DFT results

r2SCAN+rVV10 run on monoclinic PbS₃ (P2₁/m), (001) surface (remark: from the mean of two faces 0.6 eV apart) finished: semilocal electron affinity = 4.32 eV, semilocal ionisation energy = 4.68 eV
HSE06 run on trirutile Li₂TiF₆ finished: formation energy = -3.40 eV per atom